rhombohedral YSc5ZrC4Sb2HF (R3m) by r²SCAN => bulk modulus K 119 GPa
monoclinic SiTeS (P2_1/c) by r²SCAN+D4 => bulk modulus K 17 GPa
CuNi4O5 (I4/m) by r²SCAN+U => bulk modulus K 201 GPa
hexagonal Ni3Ga2Ge (P-6m2) by r²SCAN => bulk modulus K 151 GPa
cubic Hf3MoN6 (Ia-3) by r²SCAN => bulk modulus K 243 GPa
Ba3Ag2O5 (Immm) by r²SCAN => bulk modulus K 89 GPa
tetragonal SrLa2Se4 (I-42d) by r²SCAN => bulk modulus K 58 GPa
triclinic CrTi23O48 (P1) by r²SCAN+U => bulk modulus K 196 GPa
triclinic EuIn15Te7Se16I (P1) by r²SCAN+rVV10 => bulk modulus K 16 GPa
TaPd3 (P63/mmc) by LDA => bulk modulus K 255 GPa
La2Bi3RhTe9 (P31m) by r²SCAN+rVV10 => bulk modulus K 30 GPa
orthorhombic CBTSe (Ama2) by r²SCAN+rVV10 => bulk modulus K 44 GPa